{"compound": "Al3Sc containing 6% hafnium in place of scandium", "method": "GGA-PBE", "glide-plane antiphase boundary energy γ_APB [mJ/m²]": 482, "APB energy on the cross-slip plane [mJ/m²]": 274, "solute-induced change in lattice parameter [%]": -0.185, "energy change upon site exchange [eV]": 3.28}
{"compound": "Cu3Au containing 1.5% beryllium in place of gold", "method": "PBE", "glide-plane antiphase boundary energy γ_APB [mJ/m²]": 94, "APB energy on the cross-slip plane [mJ/m²]": -10, "solute-induced change in lattice parameter [%]": -0.279}
{"compound": "Al3Sc with 3.7% Hf for Sc", "method": "GGA-PBE", "glide-plane antiphase boundary energy γ_APB [mJ/m²]": 510, "APB energy on the cross-slip plane [mJ/m²]": 310, "solute-induced change in lattice parameter [%]": -0.114, "energy change upon site exchange [eV]": 3.28}